Calculated properties

* TiLa$_{3}$O$_{4}$Cl$_{5}$ in Pnma, -2% biaxial strain in the (100) plane: DFT-HSE06 theoretical smallest direct gap 5.184 eV, hole mass (harmonic mean over directions) 0.895 m_e, energy relative to the unstrained cell 6.241 meV/atom, mean in-plane stress, positive in tension -2.616 GPa